Computed values

compound; symmetry; method; remark; mixing enthalpy with respect to C2/m Ca₃V₂O₈ and C2/m Ca₃Nb₂O₈ [meV per atom]
Ca3NbVO8; Cm; vdW-DF-C09; doubtful: the cell and its end members may not have kept one structure; 13.69